Si4SO10 (C2) was studied in r²SCAN+rVV10, where its shear modulus equals 23 GPa and its Young's modulus equals 59 GPa. cubic PdPt7 (#225) (without spin polarization) was studied in r2SCAN, where its shear modulus equals 56.3 GPa and its Young's modulus equals 158 GPa. Within r2SCAN, orthorhombic CaSc2S4 (#62) is found to have a shear modulus of 41 GPa and a Young's modulus of 104 GPa. Within r2SCAN, orthorhombic Sc3CoAs2 (#62) is found to have a shear modulus of 61 GPa and a Young's modulus of 153 GPa. Within r²SCAN+rVV10, Pb5SnO8 (P2/m) is found to have a shear modulus of 30 GPa and a Young's modulus of 76 GPa. Within r2SCAN, Mn6Cu3Ga (C2) is found to have a shear modulus of 60 GPa and a Young's modulus of 150 GPa. Within r²SCAN+rVV10, monoclinic V2MoO8 (#11) is found to have a shear modulus of 43 GPa and a Young's modulus of 106 GPa. Within r²SCAN+U+rVV10, trigonal K2Fe2O(BO3)2 (#150) is found to have a shear modulus of 17 GPa and a Young's modulus of 47 GPa.